Task: estimate the PBE0@PBE result for the (010) face of BiSSbTe$_2$ (No. 6) (14.7 Å film).
Answer: calculated min. direct gap 1.584 eV